Calculated properties

[PET-OMat-S (machine-learned potential)] In4Ga2AsSb5 (space group P3m1), neutral In vacancy (site 3 of 4), 36-atom cell, from the pure elements: E_f = 1.77 eV
[GGA-PBEsol] ZnMg4Sr (space group Pmma), neutral Sr_Mg center (next to 8 Mg, 2 Sr and 2 Zn), pure-element reservoirs, 24-atom supercell: E_f = 0.61 eV
[HSE06 hybrid DFT] ZnCd7Se5Te3 (space group P3m1), neutral Te_Cd center (site 7 of 7), pure-element reservoirs, 48-atom supercell: E_f = 2.82 eV
[HSE06 hybrid DFT] ZnVMg6O8 (space group P4/mmm), neutral Vac_O center (next to 5 Mg and 1 V), pure-element reservoirs, 32-atom supercell: E_f = 6.57 eV
[r²SCAN+D3(BJ)] Ga2TeSe (space group P-1), neutral Se_Ga center (site 4 of 4), pure-element reservoirs, 32-atom supercell (remark: doubtful: it includes the strain energy of another functional's geometry): E_f = 1.86 eV
[BEEF-vdW] Ta2ZrHfGe2 (space group I4mm), neutral Zr_Ta center, pure-element reservoirs, 30-atom supercell (remark: doubtful: it includes the strain energy of another functional's geometry): E_f = 0.16 eV
[SevenNet-0 (machine-learned potential)] ZnMg3Ca2 (space group R-3m), neutral Zn_Mg center, pure-element reservoirs, 24-atom supercell: E_f = -0.16 eV
[SevenNet-0 (machine-learned potential)] Hf2BTe (space group R-3m), neutral V_B center, pure-element reservoirs, 28-atom supercell: E_f = 1.91 eV
[GGA-PBEsol] Ag2HgGeS2Te2 (space group Fmm2), neutral Ge vacancy, 32-atom cell, from the pure elements: E_f = 1.91 eV
[DFT-LDA] InAu5 (space group P2/m), neutral In_Au center (site 2 of 3), supercell size: 36 atoms, chemical potential limit: Au-rich (remark: doubtful: it includes the strain energy of another functional's geometry): E_f = -0.16 eV
[r2SCAN meta-GGA] Ta13Nb3 (space group Amm2), neutral Nb vacancy (next to 2 Nb and 6 Ta), 32-atom cell, Ta-rich: E_f = 3.01 eV
[GGA-PBEsol] CrAsSe (space group Pca21), neutral V_Cr center, pure-element reservoirs, 24-atom supercell: E_f = 2.24 eV
[HSE06 hybrid DFT] RbCs3Te2 (space group P-4m2), neutral V_Cs center (site 2 of 3), pure-element reservoirs, 24-atom supercell (remark: doubtful: it includes the strain energy of another functional's geometry): E_f = 2.83 eV
[PET-MAD-S 1.6 (machine-learned potential)] Zn6Au6Ca (space group P6/mmm), neutral Zn_Au center (15-fold site), pure-element reservoirs, 39-atom supercell: E_f = 0.13 eV
[r²SCAN+SOC] Cu4Sr2GeP3 (space group P-4m2), neutral V_P center (5-fold site), pure-element reservoirs, 40-atom supercell (remark: doubtful: it includes the strain energy of another functional's geometry): E_f = 2.73 eV
[PET-OMat-S (machine-learned potential)] MgSc5Pt4 (space group P4/mmm), neutral Sc vacancy (site 2 of 3), 40-atom cell, from the pure elements (remark: doubtful: a label or description may not fit the structure that was computed): E_f = 1.71 eV